DFT results

[r²SCAN+U] Ti3WO9(100) (C2), on: anion: adsorption energy of H on an anion = -0.90 eV
[r²SCAN+U] La16CuNi7O32(-111) (P-1), on: anion: adsorption energy of H on an anion = -1.35 eV
[r2SCAN meta-GGA] SnGe3O8 (Immm), (011) surface: adsorption energy of H on an anion = 0.06 eV
[r2SCAN meta-GGA] Lu2CrO6(110) (C2/c), on: anion: adsorption energy of H on an anion = -1.13 eV
[r²SCAN+U] AlTi15O32(010) (Cm), on: anion: adsorption energy of H on an anion = -2.93 eV
[r²SCAN+U] CoVO4(11-1) (P2/c): adsorption energy of H on an anion = -1.99 eV
[r²SCAN+U] Al3UMo4O20(10-1) (P-1), on: anion: adsorption energy of H on an anion = -2.92 eV
[r²SCAN+U] SrMgVO5 (P212121), (110) surface, on: anion: adsorption energy of H on an anion = -2.98 eV